Simulation summary

Formula, Case, Functional, Remark, Result
amorphous InGaZnO₄ cooled from the melt at 3 K/ps, "O atom (neighbours Ga at 1.85 Å (which has 4 O), In at 2.06 Å (5 O), In at 2.26 Å (5 O); 3.21 Å from the defect) at an O vacancy (charge 0; the missing O was bonded to 3 In and 1 Zn; nearest metals Zn at 1.7 Å, In at 1.8 Å, In at 2.6 Å, In at 3.1 Å and In at 3.3 Å)", r2SCAN ΔSCF, not checked against measurements; a learned potential made the glass, ΔBE(O 1s) relative to the O mean in the defect-free film -0.19 eV
amorphous ternary oxide containing indium and gallium in a mole ratio of 3 to 1, "O atom (neighbours Ga at 1.78 Å (which has 4 O), In at 2.15 Å (6 O), In at 2.15 Å (5 O); 3.81 Å from the defect) at interstitial H (charge -1; as H on metal; nearest metals In at 1.8 Å, In at 1.9 Å, Ga at 3.1 Å, In at 3.2 Å and In at 3.4 Å)", LAK ΔSCF on r2SCAN geometries, "not checked against measurements; a learned potential made the glass; usually not the lowest form at this charge; includes a lasting rearrangement of the glass; without the cell's charged background, about 0.2 eV higher per unit of positive charge", ΔBE(O 1s) relative to the O mean in the defect-free film -0.07 eV
amorphous HfO₂ capacitor with TaN(001) electrodes and 4.8 excess O atoms per nm², O atom (bonded to 3 Hf at 2.09 to 2.33 Å and 1 Ta at 2.10 Å; 2.0 Å into the amorphous HfO2 from the electrode's outer plane) in a stack, r2SCAN ΔSCF, "atoms' shifts narrowly missed their lab check; one small model of the interface; the stack has a lower, rebuilt form; the shift's zero is unsure by a few tenths of an eV", "EB − ⟨EB⟩ for O 1s (average taken in amorphous HfO₂, 3–5.5 Å from the metal) 0.03 eV"
amorphous phase of In-Ga-Zn-O with 5:1:6 cation stoichiometry, "O atom (of a hydroxyl; neighbours Zn at 1.96 Å (which has 4 O), Zn at 2.03 Å (5 O), In at 2.25 Å (5 O); H at 1.040 Å; 1.04 Å from the defect) at an O vacancy holding two H (charge +2; as one H on metal and a hydroxyl; the missing O was bonded to 1 In and 3 Zn; nearest metals Zn at 1.8 Å, In at 2.0 Å, Zn at 2.4 Å, Zn at 2.4 Å and In at 3.6 Å)", r2SCAN ΔSCF, "a learned potential made the glass; includes a lasting rearrangement of the glass; without the cell's charged background, about 0.2 eV higher per unit of positive charge", ΔBE(O 1s) relative to the O mean in the defect-free film 0.91 eV